cubic intermetallic Nb₆RhPd (221) [No. 200] by r²SCAN → surface energy per unit area 2.61 J/m^2
monoclinic lithium ruthenium oxide (Li₂RuO₃) [No. 12], (001) face by r²SCAN → surface energy per unit area 1.05 J/m^2
Y2N [P-3m1], (0001) surface by r2SCAN+rVV10 → surface energy per unit area 1.14 J/m^2
tetragonal intermetallic Fe₇Ni₅ (113) [No. 123] by r²SCAN → surface energy per unit area 2.33 J/m^2
monoclinic AsO₅V (101) [No. 9] by r²SCAN → surface energy per unit area 0.68 J/m^2
orthorhombic scandium copper silicide (Sc₃Cu₄Si₄) [No. 71], (114) face by r²SCAN → surface energy per unit area 1.72 J/m^2
Sc6ZnTe2 [P-62m], (21-30) surface by DFT-LDA → surface energy per unit area 1.24 J/m^2
rhombohedral strontium lutetium oxide (Sr₃Lu₄O₉) [No. 146], (022̄7) face by r²SCAN → surface energy per unit area 1.25 J/m^2
Sr3Al2O6 [P21], (101) surface by r²SCAN → surface energy per unit area 1.10 J/m^2
rhombohedral bismuth antimonide (BiSb) [No. 160], (0001) face by r2SCAN+rVV10 → surface energy per unit area 0.37 J/m^2
monoclinic titanium niobium carbide (TiNb₂C₃) [No. 12], (101̄) face by r²SCAN → surface energy per unit area 1.65 J/m^2
hexagonal tungsten gallium carbide (W₂GaC) [No. 194], (202̄1) face by r²SCAN → surface energy per unit area 1.78 J/m^2
orthorhombic cobalt nickel germanide (Co₂NiGe₂) [No. 51], (013) face by r²SCAN → surface energy per unit area 1.65 J/m^2
tetragonal lanthanum copper antimonide (LaCu₂Sb₂) [No. 129], (110) face by r2SCAN+rVV10 → surface energy per unit area 0.83 J/m^2
tetragonal intermetallic CaMn₄Al₈ (110) [No. 139] by r²SCAN → surface energy per unit area 1.49 J/m^2
orthorhombic barium lanthanum oxide (Ba₂La₂O₅) [No. 62], (121) face by r²SCAN → surface energy per unit area 0.75 J/m^2
rock-salt SnTe [Fm-3m], (110) surface by r2SCAN+rVV10 → surface energy per unit area 0.41 J/m^2
cubic yttrium aluminum nitride (Y₃AlN) [No. 221], (110) face by r²SCAN → surface energy per unit area 1.47 J/m^2
MAB phase AlB₂Mn₂ (010) by r²SCAN → surface energy per unit area 1.92 J/m^2
HfCu [P4/nmm], (001) surface by r2SCAN+rVV10 → surface energy per unit area 2.08 J/m^2
hexagonal potassium tin arsenide (KSnAs) [No. 186], (0001) face by r²SCAN (remark: may be polar) → surface energy per unit area 0.42 J/m^2
tetragonal strontium cadmium chloride (SrCdCl₄) [No. 88], (103) face by r²SCAN → surface energy per unit area 0.30 J/m^2
HfH2Te [R3m], (10-11) surface by r2SCAN+rVV10 → surface energy per unit area 0.79 J/m^2
C-type AlO₉P₃ (010) by r²SCAN (remark: perhaps lowered by a distortion) → surface energy per unit area 1.67 J/m^2
orthorhombic lithium calcium phosphide (LiCaP) [No. 62], (100) face by r²SCAN → surface energy per unit area 0.95 J/m^2
tetragonal ordered Mg₀.₅Zn₀.₅Te (001) [No. 115] by r2SCAN+rVV10 → surface energy per unit area 0.48 J/m^2
monoclinic iron carbide (Fe₅C₂) [No. 15], (201̄) face by r²SCAN → surface energy per unit area 2.17 J/m^2
Cu3Au-type Ir₃Pa (221) by r²SCAN → surface energy per unit area 2.55 J/m^2
orthorhombic GeLi₂Te₄Tl₂ (010) [No. 42] by r2SCAN+rVV10 (remark: may be polar) → surface energy per unit area 0.51 J/m^2
spinel MgSc₂Se₄ (311) [No. 227] by r2SCAN+rVV10 → surface energy per unit area 0.80 J/m^2
orthorhombic sodium manganese chloride (Na₂MnCl₄) [No. 55], (010) face by r²SCAN → surface energy per unit area 0.27 J/m^2
cubic intermetallic MoIr₇ (331) [No. 225] by r²SCAN → surface energy per unit area 2.99 J/m^2